AgPb₂ClBr₄ (C2/m, monoclinic) / PBEsol+D3(BJ) / directionally averaged hole effective mass (harmonic mean) 1.043 m_e
MnFe₂Ni₃(010) (Amm2, orthorhombic), thickness t = 5.2 Å / HISS / near-Fermi-level density of states (DOS, window half-width ≈ 0.2 eV) 0.287 states/eV per atom / maximum local spin moment 4.292 μB
Nb₂PtSi₂ (C2/m, monoclinic), neutral silicon vacancy (V_Si) (next to 7 Nb, 1 Pt and 1 Si), 30 atoms per supercell, pure elements as reference / MACE-MPA-0 (machine-learned potential) / defect formation energy 1.60 eV
Tl₂TiFCl₄ (P4/mmm, tetragonal), sulfur at the chlorine position (S_Cl), 1 out of 16 / HSE / energy of substitution 1.58 eV
ScRh₂Si (I4/mmm, tetragonal), neutral scandium antisite on the rhodium site (Sc_Rh), 32-site supercell / SCAN+rVV10 / near-Fermi-level density of states (DOS, window half-width ≈ 0.4 eV) 0.359 states/eV per atom
Ba₄SnF₁₀ (I4/m, tetragonal) / SevenNet-l3i5 (machine-learned potential) / E_form -3.58 eV per atom
Li2ZnHfS4 (P-42m) / GGA-PBEsol / average electronic part of the relative permittivity 4.944 / direction-averaged n(0) 2.224 / extraordinary minus ordinary refractive index -0.183
YInAl₆N₈ (Pm, monoclinic), neutral nitrogen vacancy (V_N) (site 2 of 8), 32-site supercell / GGA-PBEsol (remark: doubtful) / total magnetic moment per cell 0.480 μB / maximum local spin moment 0.035 μB
SrSn2Se3 (P-3m1), Cl substituting for Se (next to 6 Sn), 1 in 12 / MACE-MPA-0 (machine-learned potential) / energy of substitution -0.48 eV
Sc₄IrCu₂In(112̄0) (R3̄m, rhombohedral), thickness t = 11.6 Å / HSE / calculated electronic band gap 0.00 eV
Mg2FeH6 (Fm-3m), neutral Fe vacancy, 36-atom cell, from the pure elements / MACE-MPA-0 (machine-learned potential) / defect formation energy 4.91 eV
Pd₃Tl₂S₂ (R3̄m, rhombohedral), cadmium at the thallium position (Cd_Tl) (8-fold site), 1 out of 8 / HSE12 / near-Fermi-level density of states (DOS, window half-width ≈ 0.4 eV) 0.327 states/eV per atom
CaMnFeGe2 (I-4m2), (100) surface, 3.9 Å film / LDA / near-Fermi-level density of states (DOS, window half-width ≈ 0.2 eV) 0.622 states/eV per atom / spin polarisation in the vicinity of the Fermi level 13.45 % / maximum local spin moment 3.490 μB
LaPdIn(101̄0) (P6̄2m, hexagonal), thickness t = 6.6 Å / HSE / near-Fermi-level density of states (DOS, window half-width ≈ 0.2 eV) 0.492 states/eV per atom
GaAl6P2As5 (Imm2), neutral Al vacancy (site 1 of 6), 28-atom cell / HSE (remark: doubtful: the cell, or its vacuum, may be too small for this result) / calculated largest gap near EF 1.187 eV
CsCrTe₂ (R3̄m, rhombohedral) / MS0 / directionally averaged hole effective mass (harmonic mean) 0.383 m_e / maximum local spin moment 3.181 μB
Co₂NiAg (P4/mmm, tetragonal), aluminum at the nickel position (Al_Ni), 1 out of 8 / GGA-PBEsol / near-Fermi-level density of states (DOS, window half-width ≈ 0.4 eV) 1.302 states/eV per atom / spin polarisation in the vicinity of the Fermi level -73.56 % / total magnetic moment per cell 30.16 μB / maximum local spin moment 1.749 μB
Ti₃TaC (C2/m, monoclinic), fluorine at the carbon position (F_C), 1 out of 6 / r²SCAN / lattice parameter a 9.823 angstrom / lattice parameter b 4.329 angstrom / cell parameter along the c axis 7.704 angstrom / average nearest-neighbor distance at the 6-coordinate dopant site 2.239 angstrom / relative variation of the volume per atom -0.627 %
Sc6Sb5Te (C2/m) / PET-MAD-S 1.6 (machine-learned potential) / mean atomic volume 25.7 A^3/atom
Li2MgI4 (Cmmm), neutral I vacancy (5-fold site), 42-atom cell, from the pure elements / AM05 (remark: doubtful: it includes the strain energy of another functional's geometry) / defect formation energy 3.32 eV
GeS2O8 (C2/m) / HSE06+D3(BJ) / calculated largest gap near EF 5.755 eV / calculated E_LUMO − E_HOMO 5.755 eV
Cu3Au-type NbIr₃, tungsten at the niobium position (W_Nb), 1 out of 8 / r²SCAN / energy of substitution 1.42 eV
YScAgCu(110) (P4mm, tetragonal), thickness t = 11.9 Å / vdW-DF-cx / work function Φ 2.83 eV
MgHf₅Ni₆ (Immm, orthorhombic) / r²SCAN / near-Fermi-level density of states (DOS, window half-width ≈ 0.4 eV) 0.667 states/eV per atom